## MoWO6 (P21), +0.75% axial strain in the [100] direction
DFT (r2SCAN) results
remark: doubtful: the cells may differ in a second way, such as a distortion that only some of them made, so their differences needn't come from the stated change
electron effective mass m*: 0.54 m_0

## In6WO12 (R-3), +1.5% biaxial strain in the (0001) plane
PET-OMat-S+D3(BJ) (machine-learned potential) results
strain energy: 4.086 meV per atom
average in-plane stress (tensile positive): 3.361 GPa

## ScGe2SbS5 (P3m1)
RPBE results
remark: doubtful: it includes the strain energy of another functional's geometry
E_form: -0.6 eV per atom

## Nb2AlScO8 (C222)
optB88-vdW results
remark: doubtful
hole conductivity effective mass (directional harmonic mean): 3.590 m_0

## H2SeO4 (P212121), -0.5% axial strain in the [010] direction
rev-vdW-DF2 results
strain energy: 0.096 meV per atom
uniaxial normal stress (compression negative): -0.192 GPa

## MnBaOF4 (Fdd2)
PBE+U results
cell volume per atom: 15 Å³/atom

## Pb2ScNbO6 (lead scandium niobate) (Amm2)
MACE-MPA-0 (machine-learned potential) results
Voigt–Reuss–Hill shear modulus: 44.26 GPa
VRH-averaged elastic modulus E: 114.6 GPa

## NbVNi (Amm2)
DFT (PBE) results
net magnetic moment μ: 0.0 μB/atom

## MoW2Nb3 (P3m1), -0.8% axial strain in the [11-20] direction
optB88-vdW results
cell volume per atom: 17 Å³/atom

## Cd2SSe (C2)
DFT (r2SCAN) results
E_form: -0.8 eV per atom

## Li2PdH2 (I4/mmm)
DFT (LDA) results
density of electronic states g(E) within roughly 0.2 eV on either side of the Fermi level: 0.093 states/eV per atom

## PbSiC2 (I-42d)
DFT (PBE) results
bulk modulus K: 143 GPa

## KI (Fm-3m), at 4.5 GPa
DFT (r2SCAN) results
a: 6.608 Å
density ρ: 3.821 g/cm3
average nearest-neighbor distance ⟨d_NN⟩: 3.304 Å
distance from potassium to the closest atom in its first coordination shell: 3.304 Å
distance from potassium to the furthest atom in its first coordination sphere: 3.304 Å
(V − V_0)/V_0: -19.21 %
expt.: KI (Fm-3m) at ambient pressure: a = 7.05 Å (298 K); KI (cubic, Fm-3m) at ambient pressure: density 3.13 g/cm³ (specific gravity)

## Ti2ZrHfO8 (Pmmm), (001) in-plane biaxial strain of +2%, no out-of-plane cell relaxation
HSEsol results
computed band gap: 3.2 eV

## HfSiC2 (P3m1), -1.5% biaxial strain in the (0001) plane
WC results
remark: doubtful
electron effective mass m*: 0.60 m_0

## Ag2Na3 (P4/mmm), shear strain of +3% between the [100] and [001] directions
DFT (PBEsol) results
average nearest-neighbor distance ⟨d_NN⟩: 3.060 Å
distance from silver to the closest atom in its first coordination shell: 2.965 Å
distance from silver to the furthest atom in its first coordination sphere: 3.178 Å